{"formula": "Li2TlVSe4", "sg": "I-42m", "xc": "r2SCAN+rVV10", "volume [Å³ per atom]": 24.9}
{"formula": "Y2BiSe", "sg": "R-3m", "xc": "r2SCAN+rVV10", "volume [Å³ per atom]": 27.2}
{"formula": "ZrRhSi3", "sg": "Cmmm", "xc": "r2SCAN", "volume [Å³ per atom]": 16.3}
{"formula": "zinc chromate (ZnCrO4)", "sg": "C2/m", "xc": "r2SCAN", "volume [Å³ per atom]": 12.2}